| compound | symmetry | functional | d_avg (P site to first-shell neighbours) [angstrom] |
|---|---|---|---|
| In5Ga3P8 | C2 | PBEsol | 2.435 |
| Sn2HfGeP4 | Cm | PBE | 2.519 |
| In2GaBP4 | Pm | PBEsol | 2.311 |
| In2AlGaP4 | Pm | PBE | 2.468 |
| LuSbP | C2 | PBEsol | 2.865 |